{"formula": "bare TiN(100)", "case": "Cl atom (bonded to Ti of the surface) of reacted SiCl4 (split into Cl3Si (on Ti) and Cl (on Ti)), coverage 0.86 per nm²", "xc": "RPBE ΔSCF on r²SCAN+rVV10 geometries", "remark": "its lab check passed, but had no case like this; other products may be lower", "Cl 2p3/2 binding energy (referenced to the Fermi level, calibrated to one measured line) [eV]": 197.94}
{"formula": "Mo(110) (clean surface)", "case": "Cl atom (bonded to 3 Mo of the surface; one of 4 alike) of reacted WCl5 (split into ClW (on Mo) and 4 × Cl (on Mo)), adsorbed at a surface density of 0.89 × 10¹⁴ per cm²", "xc": "PBEsol ΔSCF on r²SCAN+rVV10 geometries", "remark": "its lab check passed, but had no case like this; other products may be lower", "Cl 2p3/2 binding energy (referenced to the Fermi level, calibrated to one measured line) [eV]": 199.45}